Computed values

[DFT (PBEsol)] Nb5B6 [Cmmm], +0.5% [010] uniaxial strain: calculated band gap = 0.00 eV
[r2SCAN meta-GGA] VTeS [P2/m], AFM stacking of FM (010) layers: calculated band gap = 0.00 eV
[r2SCAN+D3(BJ)] W3SeS [Cmcm]: calculated band gap = 0.00 eV
[TASK] cesium lead bromide [P4/mbm], -3% axial strain along [001] at fixed cross-section: calculated band gap = 3.14 eV
[r2SCAN meta-GGA] NaCuI6 [P-1], on the lattice of NaAuI6: calculated band gap = 0.40 eV
[HSE06 hybrid DFT] TaCo [P21/m]: calculated band gap = 0.00 eV
[DFT (PBEsol)] Zr2TiBi [Cmcm]: calculated band gap = 0.00 eV
[DFT (PBEsol)] Ni2Cu3 [P-3m1]: calculated band gap = 0.00 eV
[optB88-vdW] MgHgS2 [C2/c]: calculated band gap = 1.89 eV
[evGW0@r2SCAN] ZnTlI3 [C2/m]: calculated band gap = 4.71 eV
[DFT-LDA] AlRuSr2S6 [Fm-3m]: calculated band gap = 0.00 eV
[r2SCAN-L] SnAlSc6 [P4/mmm], applied [001]–[100] shear of +3%: calculated band gap = 0.00 eV
[r2SCAN+SOC] Au5CaSi2 [Immm], +1% axial strain along [010] at fixed cross-section: calculated band gap = 0.00 eV
[r2SCAN meta-GGA] Hg2PdHf [P4/mmm]: calculated band gap = 0.00 eV
[HISS] Al4Pd5Y [P4/mmm], +0.75% [100] uniaxial strain: calculated band gap = 0.00 eV
[optPBE-vdW] fcc indium: calculated band gap = 0.00 eV; vs experiment: In (phase not stated): band gap 0 eV (a metal, no gap)